r²SCAN+rVV10 run on β-Si3N4(0001) with NH2 at 6.0 × 10¹⁴ cm⁻² and NH at 6.0 × 10¹⁴ cm⁻², reaction N-H* + N-Ti(OiPr)3* → (N)2Ti(OiPr)2* + iPrOH (later ligand exchange; following N-H* + Ti(OiPr)4 → N-Ti(OiPr)3* + iPrOH; the grafted Ti is bonded to one NH of the surface), 1.50 nm² surface cell (remark: may be largely strain) finished: length of the new titanium–nitrogen bond in the reaction product = 2.01 Å